When MgZnO2 (space group P3m1) (temperature: 300) is calculated with DFT (PBEsol), the maximum directional κ_lat at T = 300 K from the phonon BTE with PBEsol force constants is 46.68 W/(m·K), the average lattice thermal conductivity of the isotopically pure crystal at 300 K (BTE, PBEsol) is 45.47 W/(m·K), the relative contribution of four-phonon processes to the scattering of heat-carrying modes at 300 K, from the Boltzmann transport equation with the PBEsol functional is 8.0 %, the MFP above which phonons contribute half of κL at 300 K from the Boltzmann transport equation with PBEsol is 73.6 nm, the phonon thermal conductivity in the a direction at 300 K from the BTE with PBEsol force constants is 46.68 W/(m·K) and the PBEsol phonon thermal conductivity in the b direction at 300 K from Boltzmann transport theory is 46.68 W/(m·K).